First-principles data

ZrTaSi$_2$ (Pmmm, No. 47); PBE; bulk modulus 144 GPa